Computed values

trigonal TaWMo3P5 (tantalum tungsten molybdenum phosphide) (P3m1, trigonal), C_P defect (site 4 of 5), 1/20 substitution / LAK (remark: doubtful: it includes the strain energy of another functional's geometry) / substitutional energy 1.89 eV